Calculated properties

Formula & Symmetry & System & Method & Remark & Result \\
\hline
TiN & Fm-3m & (100) face, assuming the surface does not reconstruct & r²SCAN+rVV10 on rescaled PBEsol geometries & not checked against measurements & surface formation energy 1.80 J/m2 \\
an O vacancy with added 2 F near the interface of amorphous SiO2 on amorphous InGaZnO4 & - & 0.3 Å into the amorphous SiO2 from interface 1 & r2SCAN & one site in one model; not checked against measurements & energy required to remove 2 F as free atoms, with the charge staying at +1 8.67 eV; energy required to remove 2 F as free atoms, with the charge staying at 0 10.08 eV \\
gas-phase ligand exchange Ru(C2H5)Cp(CO)2 + Al(CH3)3 → Ru(CH3)Cp(CO)2 + Al(C2H5)(CH3)2 & - & - & ωB97M-V//ωB97X-D3(BJ) & not checked against measurements; a lower saddle may exist & H(TS) − ΣH(isolated starting reactants) at 298 K for step 2 of 2 on the singlet path 131.4 kJ/mol \\
oxygen interstitial (O_i) in a-In-Ga-Zn-O with In:Ga:Zn = 1:1:2 & - & local structure when q = 0: peroxide unit, one O bound to Ga/Zn/Zn at 1.94/1.98/2.24 Å, the other to Zn/Zn at 2.09/2.22 Å & HSE06 (relaxed in HSE06) & a learned potential made the glass; not checked against measurements, and a related check on crystals missed; the RPA puts such levels lower in energy; one site in one model & (0/-2) defect level below the bottom of the conduction band 1.13 eV \\
c-CH$_2$CH$_2$CH$_2$CH$_2$CHCH/Cu(111) & - & - & detailed balance with unit sticking on r²SCAN+rVV10//rev-vdW-DF2 & the same calculation in rev-vdW-DF2 missed its lab check on binding energies & log10 of the thermal desorption rate constant k$_{des}$ in s⁻¹ at 200 °C 7.7; log10 of the thermal desorption rate constant k$_{des}$ in s⁻¹ at 300 °C 9.1; log10 of the thermal desorption rate constant k$_{des}$ in s⁻¹ at 400 °C 10.0 \\
reaction Ru(EtCp)(dmpd)* → Ru(CH3C(CH)CHC(CH2)CH3)(EtCp)* + H* on Ru(0001) precovered with 5.0 O per nm² & - & 1.59 nm² cell, dmpd: 2,4-dimethylpentadienyl & harmonic transition-state theory on r²SCAN+rVV10//rev-vdW-DF2 & the same calculation in rev-vdW-DF2 missed its lab check on clean surfaces' barriers; may be too fast, as any rise to the separated fragments isn't counted & log10 k$_{fwd}$ (s⁻¹) at 200 °C 9.5; log10 k$_{fwd}$ (s⁻¹) at 300 °C 10.1; log10 k$_{fwd}$ (s⁻¹) at 400 °C 10.5 \\
the gas-phase dissociative electron attachment e⁻ + Ge(OMe)3 → Ge(OMe)2⁻ + OCH3 & - & - & PBE0-D3(BJ)//ωB97X-D3(BJ) & not checked against measurements & 0 K thermochemical limit for the reaction 1.13 eV \\
amorphous phase of In-Ga-Zn-O with 1:2:1 cation stoichiometry & - & Ga atom (bonded to 4 O; to 5 O without the defect; 2.42 Å from the defect) at an O vacancy holding two H (charge +2; as one H on metal and a hydroxyl; the missing O was bonded to 1 Ga and 3 Zn; nearest metals Zn at 1.8 Å, Zn at 1.9 Å, Zn at 2.1 Å, Ga at 2.4 Å and In at 3.4 Å) & r2SCAN & not checked against measurements; a learned potential made the glass; without the cell's charged background, about 0.2 eV higher per unit of positive charge; with the core hole its sign may differ & Ga 1s binding energy shift in the initial-state approximation, relative to the Ga mean in the pristine film 0.37 eV; initial-state gallium 1s core-electron binding energy minus that of the same atom without the defect 0.94 eV \\
α-AlF$_3$(01-12) decorated with a single added AlF$_3$ unit & - & reaction Al* + pyridine(g) → Al(py)* (py = pyridine) at the added Al atom (originally bonded to 5 F), 1.92 nm² supercell & HSE06-D3(BJ)//r²SCAN+rVV10 & not checked against measurements; a state may be metastable & reaction energy of the ligand's uptake -1.14 eV \\
rock salt GaN with Ca on 33.3% of the cation sites and Ta on 16.7% of the cation sites & - & stress-free, one quasi-random Ga24Ca16Ta8N48 cell & LDA & the same calculation in r2SCAN+rVV10 missed its lab check & energy difference from the wurtzite phase, E − E$_{wurtzite}$ 76.2 meV per formula unit \\
c-Si & - & Co$_{Si}$ defect, charge-neutral paramagnetic centers with 1 unpaired electron, N$_{def}$ = 1×10^20 cm^-3 & r²SCAN + T-matrix and Boltzmann transport & this method missed its lab check; leaves out scattering by the defect's spin or reorientation; rough, as its electronic state depends on the k-points & mean phonon-defect scattering rate τ⁻¹ at 1 THz from the mass perturbation V$_M$ alone 0.034 ns⁻¹; mean phonon-defect scattering rate τ⁻¹ at 1.5 THz from the mass perturbation V$_M$ alone 0.20 ns⁻¹; mean phonon-defect scattering rate τ⁻¹ at 2 THz from the mass perturbation V$_M$ alone 0.78 ns⁻¹; mean phonon-defect scattering rate τ⁻¹ at 3 THz from the mass perturbation V$_M$ alone 11 ns⁻¹; mean phonon-defect scattering rate τ⁻¹ at 4 THz from the mass perturbation V$_M$ alone 51 ns⁻¹; mean phonon-defect scattering rate τ⁻¹ at 6 THz from the mass perturbation V$_M$ alone 27 ns⁻¹ \\
zinc-blende InP & F-43m & H on P's site & r²SCAN+rVV10 with HSE06 band edges & - & (+2/0) defect level above the top of the valence band 0.58 eV; (+2/0) defect level below the bottom of the conduction band 0.83 eV \\